crystal	space group	functional	result	measured
tetragonal Au2Be	I4/mmm, #139	LDA	crystal density 16.35 g/cm³; formation energy with respect to competing phases -10 meV/atom; Fermi-level density of states 0.24 per eV per atom	-
monoclinic Li3Ti5Co3Ni2Ge5	C2, #5	r2SCAN+rVV10	crystal density 6.55 g/cm³; formation energy with respect to competing phases -1 meV/atom; cohesive energy per atom 4.74 eV per atom	-
monoclinic NaLiSrMgF6	Pc, #7	r2SCAN	crystal density 3.64 g/cm³; cohesive energy per atom 4.78 eV per atom	-
NaScZr4Co4Bi4Te2	P3m1	r2SCAN	crystal density 8.25 g/cm³; cohesive energy per atom 4.42 eV per atom	-
tetragonal HgTaO3	P-4c2, #116	r2SCAN	crystal density 9.42 g/cm³; formation energy with respect to competing phases -43 meV/atom; cohesive energy per atom 5.70 eV per atom	-
MgZnO2	Pna21	r2SCAN	crystal density 4.28 g/cm³; formation energy with respect to competing phases 52 meV/atom; cohesive energy per atom 4.47 eV per atom	-
LiBi2VO6	R3	r2SCAN	crystal density 7.63 g/cm³; formation energy with respect to competing phases 78 meV/atom; cohesive energy per atom 4.67 eV per atom	-
Ca3La7Ce3N13	Cm	r2SCAN	crystal density 6.24 g/cm³; formation energy with respect to competing phases 24 meV/atom; cohesive energy per atom 5.65 eV per atom	-
tetragonal CsAlSn4Ge	I-4m2, #119	r2SCAN	crystal density 4.90 g/cm³; formation energy with respect to competing phases 79 meV/atom; cohesive energy per atom 3.12 eV per atom; Fermi-level density of states 0.15 per eV per atom	-
K3LiTe	P-6m2	r2SCAN	crystal density 1.66 g/cm³; formation energy with respect to competing phases 61 meV/atom; cohesive energy per atom 1.98 eV per atom; Fermi-level density of states 0.38 per eV per atom	-
rhombohedral CaPt3O7	R-3, #148	r2SCAN	crystal density 7.82 g/cm³; cohesive energy per atom 4.64 eV per atom	-
orthorhombic AgPbBiSe3	Imm2, #44	r2SCAN+rVV10	crystal density 8.12 g/cm³; formation energy with respect to competing phases 32 meV/atom; cohesive energy per atom 3.23 eV per atom	-
orthorhombic Ca3Pd3Al	Cmcm, #63	r2SCAN	crystal density 4.96 g/cm³; cohesive energy per atom 3.90 eV per atom; Fermi-level density of states 0.448 per eV per atom	-
tetragonal SrCuSF	P4/nmm, #129	r2SCAN	crystal density 5.01 g/cm³; formation energy with respect to competing phases -17 meV/atom; cohesive energy per atom 4.69 eV per atom	-
ScGaN2	P3m1	r2SCAN+rVV10	crystal density 5.10 g/cm³; cohesive energy per atom 5.50 eV per atom	-
BAs	P42/mnm	r2SCAN	crystal density 4.92 g/cm³; formation energy with respect to competing phases 154 meV/atom; cohesive energy per atom 4.50 eV per atom	BAs (F-43m): density 5.22 g/cm³
rhombohedral ScGe2SbTe6	R3, #146	r2SCAN+rVV10	crystal density 5.59 g/cm³; formation energy with respect to competing phases -14 meV/atom; cohesive energy per atom 3.46 eV per atom	-
full-Heusler Ru2TaAl	-	r2SCAN	crystal density 11.73 g/cm³; formation energy with respect to competing phases -205 meV/atom; cohesive energy per atom 6.87 eV per atom; Fermi-level density of states 0.01 per eV per atom	-
tetragonal Ca3Mg6Si5	P4mm, #99	r2SCAN	crystal density 2.17 g/cm³; cohesive energy per atom 3.21 eV per atom; Fermi-level density of states 0.124 per eV per atom	-
monoclinic TlAl3Te5	P21, #4	r2SCAN	crystal density 4.92 g/cm³; formation energy with respect to competing phases 38 meV/atom; cohesive energy per atom 3.22 eV per atom	-
MnFe2O5	C2/c	r2SCAN+U	crystal density 5.09 g/cm³; formation energy with respect to competing phases 12 meV/atom	-
LaAl4Sb5	P3m1	r2SCAN	crystal density 4.58 g/cm³; formation energy with respect to competing phases 121 meV/atom; cohesive energy per atom 3.50 eV per atom	-
alpha-Ta2C	-	r2SCAN	crystal density 14.99 g/cm³; cohesive energy per atom 8.54 eV per atom; Fermi-level density of states 0.209 per eV per atom	density 15.05 g/cm³ (Mo2C type, x-ray); Ta2C (hexagonal): cohesive energy 8.58 eV per atom (atomization energy from thermochemical data at 298 K)
hexagonal Mo2Si3As3SeS3	P-6, #174	r2SCAN+D4	crystal density 4.34 g/cm³; formation energy with respect to competing phases 35 meV/atom	-
columbite-type MgV2O6	-	r2SCAN+U	crystal density 4.07 g/cm³; formation energy with respect to competing phases 18 meV/atom	-
3R-AgFeO2	-	r2SCAN+U	crystal density 6.51 g/cm³; formation energy with respect to competing phases -30 meV/atom	density 6.39 g/cm³ (delafossite, single crystal, Berman balance in toluene)
tetragonal MgCuGe	P4/nmm, #129	PBEsol	crystal density 5.47 g/cm³; formation energy with respect to competing phases -11 meV/atom; Fermi-level density of states 0.29 per eV per atom	-
monoclinic YCAt	C2/m, #12	r2SCAN+D4	crystal density 6.60 g/cm³; formation energy with respect to competing phases -11 meV/atom; Fermi-level density of states 0.33 per eV per atom	-
tetragonal Nb3ZnH	P42/mmc, #131	r2SCAN	crystal density 7.97 g/cm³; formation energy with respect to competing phases 125 meV/atom; cohesive energy per atom 4.69 eV per atom; Fermi-level density of states 1.23 per eV per atom	-
MgZr3C	Pm-3m	r2SCAN	crystal density 5.30 g/cm³; formation energy with respect to competing phases 47 meV/atom; cohesive energy per atom 5.69 eV per atom; Fermi-level density of states 0.48 per eV per atom	-
cubic Rb2TaSbO6	Fm-3m, #225	r2SCAN	crystal density 7.27 g/cm³; formation energy with respect to competing phases 58 meV/atom; cohesive energy per atom 5.14 eV per atom	-
InAl3As4	P-43m	r2SCAN+rVV10	crystal density 4.30 g/cm³; formation energy with respect to competing phases 10 meV/atom; cohesive energy per atom 3.80 eV per atom	-